Simulation summary

Task: estimate the r2SCAN+rVV10 result for P-6m2 WN(10-10) on I4/mmm Ba2ZrO4(001).
Answer: minimum distance across the interface d$_{min}$ 2.02 Å and interface dipole Δ 4.42 eV

Q: What does r2SCAN+rVV10 give for a Fm$\bar{3}$m aluminum(100)/P4$_{2}$/ncm gold(I) iodide (001) stack?
A: The minimum distance across the interface d$_{min}$ is 3.52 Å and the interface dipole Δ is 0.153 eV.

Task: estimate the r2SCAN+rVV10 result for a Fm$\bar{3}$m praseodymium nitride (100)/F$\bar{4}$3m indium phosphide (100) stack.
Answer: minimum distance across the interface d$_{min}$ 1.72 Å and interface dipole Δ -1.68 eV

Task: estimate the r2SCAN+rVV10 result for a Pm$\bar{3}$m VRh$_{3}$(100)/Pnma strontium metavanadate (001) stack.
Answer: minimum distance across the interface d$_{min}$ 1.73 Å and interface dipole Δ 0.434 eV

Q: What does r2SCAN+rVV10 give for a P6$_{3}$/mmc technetium(0001)/R$\bar{3}$c lanthanum aluminate (0001) stack?
A: The minimum distance across the interface d$_{min}$ is 2.14 Å and the interface dipole Δ is 1.59 eV.

Task: estimate the r2SCAN+rVV10 result for Pn-3m Cu2O(110) on Fd-3m C(111), fit 2.
Answer: minimum distance across the interface d$_{min}$ 1.45 Å

Q: What does r2SCAN+rVV10 give for a Fm$\bar{3}$m palladium(110)/Pnma lanthanum yttrium oxide (100) stack?
A: The minimum distance across the interface d$_{min}$ is 2.05 Å and the interface dipole Δ is 0.996 eV.

Q: What does r2SCAN+rVV10 give for Fm-3m Au(110) on R-3m KDyS2(10-14)?
A: The minimum distance across the interface d$_{min}$ is 2.44 Å and the interface dipole Δ is 1.74 eV.

Q: What does r2SCAN+rVV10 give for a Pnma iridium monosilicide (010)/P2$_{1}$/m zirconium triselenide (001) stack?
A: The minimum distance across the interface d$_{min}$ is 2.36 Å and the interface dipole Δ is 0.175 eV.

Task: estimate the r2SCAN+rVV10 result for a P2/c indium tantalate (010)/P3$_{2}$21 silica(10$\bar{1}$0) stack.
Answer: minimum distance across the interface d$_{min}$ 1.69 Å

Q: What does r2SCAN+rVV10 give for a Fm$\bar{3}$m Co$_{2}$FeAl(110)/F$\bar{4}$3m gallium nitride (110) stack?
A: The minimum distance across the interface d$_{min}$ is 1.95 Å and the interface dipole Δ is 0.264 eV.

Q: What does r2SCAN+rVV10 give for R-3m Bi(01-15) on P4mm PbTiO3(100)?
A: The minimum distance across the interface d$_{min}$ is 2.90 Å and the interface dipole Δ is -0.183 eV.

Task: estimate the r2SCAN+rVV10 result for P-6m2 WC(10-10) on I4/mmm La2O2Te(103).
Answer: minimum distance across the interface d$_{min}$ 1.43 Å and interface dipole Δ 2.03 eV

Task: estimate the r2SCAN+rVV10 result for an I4/mmm La$_{2}$BiO$_{2}$(101)/P2$_{1}$/c arsenic triselenide (010) stack.
Answer: minimum distance across the interface d$_{min}$ 2.80 Å and interface dipole Δ -3.00 eV

Task: estimate the r2SCAN+rVV10 result for P63/mmc Zr(10-10) on P4/nmm Ba2OTe(001).
Answer: minimum distance across the interface d$_{min}$ 2.99 Å and interface dipole Δ 1.73 eV

Task: estimate the r2SCAN+rVV10 result for Fm-3m Al(100) on I-42m Cu2HgGeS4(001).
Answer: minimum distance across the interface d$_{min}$ 2.51 Å and interface dipole Δ -0.112 eV

Q: What does r2SCAN+rVV10 give for P4/mmm FePt(001) on F-43m BeS(110)?
A: The minimum distance across the interface d$_{min}$ is 2.26 Å and the interface dipole Δ is -0.0354 eV.

Q: What does r2SCAN+rVV10 give for Fm-3m Cu(111) on Cmcm YBO3(100)?
A: The minimum distance across the interface d$_{min}$ is 2.07 Å and the interface dipole Δ is 1.75 eV.

Q: What does r2SCAN+rVV10 give for a R$\bar{3}$m antimony(0001)/I4$_{1}$/amd thorium silicate (100) stack?
A: The minimum distance across the interface d$_{min}$ is 3.03 Å and the interface dipole Δ is -0.0276 eV.

Q: What does r2SCAN+rVV10 give for an I4/mmm titanium trialuminide (001)/Cmc2$_{1}$ strontium bismuth tantalate (100) stack?
A: The minimum distance across the interface d$_{min}$ is 1.77 Å and the interface dipole Δ is 1.57 eV.

Task: estimate the r2SCAN+rVV10 result for a Pm$\bar{3}$m YZn(110)/Fm$\bar{3}$m calcium oxide (100) stack.
Answer: minimum distance across the interface d$_{min}$ 2.40 Å and interface dipole Δ 2.93 eV

Q: What does r2SCAN+rVV10 give for a Pm$\bar{3}$m LaPd$_{3}$(100)/Cmcm tin selenide (010) stack?
A: The minimum distance across the interface d$_{min}$ is 2.67 Å and the interface dipole Δ is 1.01 eV.

Task: estimate the r2SCAN+rVV10 result for Fm-3m Ac(111) on P-3m1 BaMg2P2(0001).
Answer: minimum distance across the interface d$_{min}$ 3.18 Å and interface dipole Δ 0.423 eV

Q: What does r2SCAN+rVV10 give for P6/mmm YSi2(10-10) on P21/c La2SiO5(10-1)?
A: The minimum distance across the interface d$_{min}$ is 1.70 Å and the interface dipole Δ is 1.72 eV.

Q: What does r2SCAN+rVV10 give for P4/mmm TiAl(101) on P63/mmc MoS2(0001)?
A: The minimum distance across the interface d$_{min}$ is 2.42 Å and the interface dipole Δ is -0.466 eV.

Q: What does r2SCAN+rVV10 give for a P6$_{3}$/mcm Zr$_{5}$Al$_{3}$C(10$\bar{1}$0)/P6$_{3}$/mmc InGaO$_{3}$(0001) stack?
A: The minimum distance across the interface d$_{min}$ is 1.75 Å and the interface dipole Δ is 0.537 eV.

Task: estimate the r2SCAN+rVV10 result for a Pm$\bar{3}$m ScPt(110)/P6$_{3}$/mmc molybdenum diselenide (0001) stack.
Answer: minimum distance across the interface d$_{min}$ 2.71 Å and interface dipole Δ -0.709 eV

Q: What does r2SCAN+rVV10 give for P4/mmm TiAlN2(001) [rock salt (100)] on P4mm BaTiO3(100)?
A: The minimum distance across the interface d$_{min}$ is 1.97 Å and the interface dipole Δ is -2.79 eV.

Q: What does r2SCAN+rVV10 give for a Fm$\bar{3}$m nickel(111)/I$\bar{4}$2d copper aluminum disulfide (101) stack?
A: The minimum distance across the interface d$_{min}$ is 2.19 Å and the interface dipole Δ is -0.0608 eV.

Q: What does r2SCAN+rVV10 give for a P4/mmm BaNb$_{4}$O$_{6}$(001)/R$\bar{3}$ CaPdF$_{6}$(11$\bar{2}$0) stack?
A: The minimum distance across the interface d$_{min}$ is 2.41 Å and the interface dipole Δ is -5.91 eV.

Q: What does r2SCAN+rVV10 give for an I4$_{1}$md niobium phosphide (001)/P3$_{1}$21 germanium dioxide (01$\bar{1}$1) stack, coincidence cell 2?
A: The minimum distance across the interface d$_{min}$ is 2.13 Å.

Task: estimate the r2SCAN+rVV10 result for a Fm$\bar{3}$m platinum(111)/I4$_{1}$/a calcium tungstate (112) stack, coincidence cell 2.
Answer: minimum distance across the interface d$_{min}$ 2.00 Å and interface dipole Δ 0.699 eV